{"formula": "low-density a-InGaZnO4 (ρ = 5.24 g/cm³)", "case": "O atom (bonded to 2 In and 2 Zn; 3.67 Å from the defect) at an O vacancy (charge 0; the missing O was bonded to 2 In and 2 Zn; nearest metals In at 1.7 Å, Zn at 1.9 Å, In at 2.1 Å, Zn at 2.1 Å and Ga at 3.4 Å)", "xc": "DFT-r2SCAN", "remark": "not checked against measurements; a learned potential made the glass; with the core hole its sign may differ", "initial-state O 1s core-level shift (CLS) from the mean O binding energy in the defect-free film [eV]": -0.28, "initial-state O 1s core-level binding energy shift relative to the same atom in the defect-free structure [eV]": 0.01}